* Cu(001) deposited on PdCoO2(01−12): r²SCAN+rVV10 (remark: this method failed its lab check) work of separation 2.35 J/m², work of adhesion (at most twice the metal's surface energy) 2.35 J/m², contact angle 81 degrees
* Cr(110) deposited on HfSiO4(100): r²SCAN+rVV10 (remark: this method failed a lab check: a work of adhesion's change between two substrates) work of separation 1.41 J/m², work of adhesion (at most twice the metal's surface energy) 1.41 J/m², contact angle 123 degrees
* CdSiAs2(110)/BeTe(110): r²SCAN+rVV10 work of separation 1.20 J/m², shortest distance across 2.19 Å, interface dipole -0.01 eV
* Pb(001) deposited on WSi2(110): r²SCAN+rVV10 work of separation 1.49 J/m², work of adhesion (at most twice the metal's surface energy) 0.93 J/m², contact angle 0 degrees, spacing 2.55 Å
* cubic BN(110)/YPtSb(110): r²SCAN+rVV10 work of separation 1.26 J/m², shortest distance across 2.31 Å, interface dipole 1.13 eV
* Tl(0001) deposited on C54-type TiSi2(010): r²SCAN+rVV10 work of separation 1.15 J/m², work of adhesion (at most twice the metal's surface energy) 0.94 J/m², contact angle 0 degrees, spacing 2.02 Å
* PtCoO2(0001)/SrNbO3(010): r²SCAN+rVV10 work of separation 4.04 J/m², shortest distance across 2.22 Å, contact potential 3.57 eV
* HfTe2(0001)/monoclinic Al2O3(100): r²SCAN+rVV10 (remark: this method failed a lab check: work of separation) work of separation 0.29 J/m²
* hexagonal GaN(10-10)/K3Bi(0001): r²SCAN+rVV10 work of separation 1.16 J/m², shortest distance across 2.68 Å, interface dipole 3.12 eV
* TiAl(101) deposited on NaCl(001): r²SCAN+rVV10 (remark: this method failed a lab check: a work of adhesion's change between two substrates) work of separation 0.36 J/m², work of adhesion (at most twice the metal's surface energy) 0.36 J/m², contact angle 146 degrees
* CoSn(0001)/TiSe2(0001): r²SCAN+rVV10 work of separation 1.37 J/m², shortest distance across 2.34 Å, contact potential -0.75 eV
* P-4m2 AlGaAs2(112) [zincblende (110)] on P-4m2 AlInAs2(100) [zincblende (110)], fit 4: r²SCAN+rVV10 work of separation 1.81 J/m², shortest distance across 2.46 Å, interface dipole 0.00 eV
* Ru(0001)/MgB7(011): r²SCAN+rVV10 (remark: this method failed a lab check: work of separation) work of separation 4.19 J/m²
* MnPd(001)/RuS2(100): r²SCAN+rVV10 (remark: this method failed a lab check: work of separation) work of separation 2.35 J/m²
* CuGaTe2(110)/Cs2ZrCl6(110): r²SCAN+rVV10 work of separation 0.12 J/m², shortest distance across 3.44 Å, interface dipole 0.05 eV
* P6/mmm ZrB2(0001) on P63/mmc WS2(0001): r²SCAN+rVV10 (remark: this method failed a lab check: work of separation) work of separation 2.50 J/m²